DFT results

According to rev-vdW-DF2, ordered WSe0.5Te1.5 [Pm, #6] (uniaxial [010] strain of +1.5%) has an electronic density of states near the Fermi level (within about 0.4 eV) of 0.270 states/eV per atom, a ΔE vs. the undeformed cell of 1.906 meV per atom and a uniaxial tensile stress (negative in compression) of 1.571 GPa. According to revPBE, ordered Hf0.5Zr0.5N [P-3m1, #164] (P-3m1-type order, 12% pairs of dissimilar atoms) has an electronic density of states near the Fermi level (within about 0.4 eV) of 0.269 states/eV per atom and a ΔE vs. P3m1 order of 0.959 meV per atom. According to PBE+D3(BJ), NbWMo2S8 [Cm] (+2.4% uniaxial strain along [010]) (remark: doubtful: the average over energy may be far from the value at the Fermi level itself, and can even change the other way) has an electronic density of states near the Fermi level (within about 0.4 eV) of 0.234 states/eV per atom. At the r2SCAN+SOC level, Hf2Al3C4 (hafnium aluminum carbide) [P63/mmc, #194] shows an electronic density of states near the Fermi level (within about 0.4 eV) of 0.095 states/eV per atom.